DFT results

When Li4Ag2ZnGe [R3m] (uniaxial [0001] strain of -0.75%) is calculated with PBE, the computed bandgap is 0.00 eV. We ran r2SCAN on ordered Ge0.25Si0.75O2 [C2] (biaxial ε∥ = +2%, (001) plane) and found that its conduction-band effective mass is 0.59 m_0. When fcc iron [Fm-3m] is calculated with r2SCAN (remark: not the ground state), the magnetic moment per atom is 2.80 μB/atom. In experiments on Fe (fcc, Fm-3m), the saturation moment per atom is 2.5 μB (film, metastable fcc, epitaxial, high-spin, lattice constant 3.65 A). When Sn2S3Se [P3m1] (on the lattice of W2S3Se) is calculated with PBE+D3(BJ) (remark: doubtful), the mean bond length between the Sn site and its 6 nearest neighbours is 2.623 Å. When ordered GeS0.5Se0.5 [P4/mmm] is calculated with PET-OMAD-S (machine-learned potential) (remark: without LO-TO splitting), the maximum zone-center phonon frequency (no LO-TO splitting) is 117 cm⁻¹. We ran PBEsol on 4H-zinc sulphide [P6_3mc] and found that its unit-cell edge length a is 3.787 Å, its unit cell dimension c is 12.40 Å, its theoretical density is 4.204 g/cc and its mean distance to the closest neighbouring atom is 2.320 Å. Measurements on ZnS (P63mc) find a = 3.82, c = 12.48 Å (4H). Measurements on ZnS (α (hexagonal), P63mc) find a density of 4.09 g/cm³ (theoretical density). When WMoS2Se2 [Pm] is calculated with GFN1-xTB (tight binding) (remark: doubtful: it relaxed to a cell whose proportions differ from the given one's by over 8%), the volume per atom is 18.2 Å³ per atom. We ran PBE+D3(BJ) on ordered WSe0.25S1.75 [Cm] (biaxial ε∥ = -2.4%, (100) plane) and found that its unit-cell edge length a is 25.23 Å, its b is 3.092 Å, its unit cell dimension c is 5.353 Å, its theoretical density is 8.452 g/cc, its mean distance to the closest neighbouring atom is 2.403 Å and its minimum first-shell distance around W is 2.389 Å. When HfVSe4 [Cmmm] is calculated with PBEsol, the volume per atom is 22.9 Å³ per atom. When AlBN2 [P3m1] (-3% uniaxial strain along [11-20], other dimensions held) is calculated with PBEsol, the direction-averaged hole mass mh (harmonic mean) is 0.863 m_0, the strain energy is 11.62 meV/atom and the σ (uniaxial, tension positive) is -14.63 GPa. We ran EAM (force field) on TiTaMo6 [P4/mmm] (+3% uniaxial strain along [100], other dimensions held) and found that its strain energy is 15.83 meV/atom and its σ (uniaxial, tension positive) is 10.33 GPa. We ran PBEsol on Mg2TaSb3O12 [Cmm2] and found that its lowest zone-center optical phonon frequency (negative if imaginary) is 83.17 cm⁻¹, its mean clamped-ion dielectric constant is 4.424 and its polarization-averaged long-wavelength refractive index is 2.103. We ran PBE on GaAl2N3 [Cm] (ordered Cm structure with 44% unlike-atom pairs) and found that its theoretical density is 4.164 g/cc, its mean distance to the closest neighbouring atom is 1.912 Å, its unit-cell edge length a is 11.58 Å, its b is 3.158 Å, its unit cell dimension c is 7.477 Å and its lattice parameter β (conventional cell) is 104.8 deg. We ran PET-OMat-S (machine-learned potential) on ordered Ta0.5Nb0.5P [Cm] ((010) plane strained biaxially by +1.6%, remaining dimensions unchanged) and found that its strain energy is 10.91 meV/atom and its mean biaxial stress (tension positive) is 6.535 GPa. We ran HSE06@PBE on an isolated sheet of indium monosulfide (InS) (uniaxial strain εyy = +1.5%, y in-plane and ⊥ shortest lattice vector) and found that its computed min. direct gap is 2.796 eV. We ran HSE06 on Mg2Cd2SeTe3 [Amm2] (+2% uniaxial strain along [001], other dimensions held) and found that its computed min. direct gap is 1.864 eV.